DFT results

We ran GGA-PBEsol on Bi/Ru(10-10) (single adatom) (remark: the same calculation in r2SCAN+rVV10 missed its lab check on barriers) and found that its Ea for hopping along the fast-diffusion direction is 0.276 eV and its second-lowest directional hopping barrier for surface diffusion is 1.126 eV.
When an isolated Co adatom on Ta(110) with 25% Si in the top layer is calculated with RPBE (remark: not checked against measurements; the adatom is metastable, as it's lower once it enters or rearranges the surface; probably depends on the cell's size; the added element's arrangement is assumed), the Ea for hopping along the fast-diffusion direction is 1.115 eV and the energy barrier for the exchange mechanism with a surface atom is 0.503 eV.